DFT results

Q: What does revPBE give for lanthanum palladium germanide (LaPd2Ge2) (I4/mmm, no. 139)?
A: The density of states within about 0.2 eV of the Fermi energy is 0.547 states/eV per atom.

Task: estimate the WC result for IrAl3 (P63/mmc) (-4.5% biaxial strain in the (0001) plane, other dimensions held).
Answer: density of states within about 0.2 eV of the Fermi energy 0.233 states/eV per atom

Q: What does SevenNet-0 (machine-learned potential) give for β-brass (CuZn) (Pm-3m) (+1% biaxial strain in the (111) plane)?
A: The lowest zone-centre optic mode frequency (negative when imaginary) is 172.3 cm^-1.

Task: estimate the DFT-PBE result for rock-salt SrTe (Fm-3m) (remark: without LO-TO splitting).
Answer: highest-frequency Γ mode without LO–TO splitting 111 cm^-1